With PBEsol, we obtain for Cd2SSe3Sn2 (R3m) a lowest optical-branch frequency at the BZ center (negative for an imaginary mode) of 48.94 cm-1.
With HSE06, we obtain for InLaSe2 (Pmn21) a lowest optical-branch frequency at the BZ center (negative for an imaginary mode) of 39.69 cm-1.